Computed values

| crystal | space group | theory | modulus of rigidity (G) [GPa] | elastic modulus (E) [GPa] |
|---|---|---|---|---|
| Mg2RhCuSb2 | P-4m2, tetragonal | DFT (r2SCAN) | 42 | 110 |
| Ti3Nb2N6 | Cmmm | DFT (r2SCAN) | 178 | 441 |
| InSi18As6 | P1, triclinic | DFT (r2SCAN) | 40 | 102 |
| K2SbOF5 | C2/m, monoclinic | r2SCAN+rVV10 | 16 | 40 |
| TeSO5 | P-1 | r2SCAN+rVV10 | 26 | 65 |
| ZnCl2 | P-3m1, trigonal | DFT (r2SCAN) | 10 | 25 |
| tetragonal Ba2YCu3O6 | P4/mmm | r2SCAN+U | 47 | 123 |
| WCo3Ge4 | R3, rhombohedral | DFT (r2SCAN) | 64 | 170 |
| ScV2N | P4/nmm, tetragonal | DFT (r2SCAN) | 80 | 205 |
| LaNiO3 | P21/m | DFT (r2SCAN) | 81 | 207 |
| RhGe | P2_1/c, monoclinic | DFT (r2SCAN) | 64 | 170 |
| Ti4Ta2O13 | C2/m, monoclinic | DFT (r2SCAN) | 66 | 178 |
| OsSeS | P213 | DFT (r2SCAN) | 132 | 321 |
| TiV2Tc3 | P4/mmm, tetragonal | DFT (r2SCAN) | 111 | 290 |
| ErY2CuO6 | P1 | DFT (r2SCAN) | 70 | 182 |
| ScAlF6 | R-3, rhombohedral | DFT (r2SCAN) | 39 | 75 |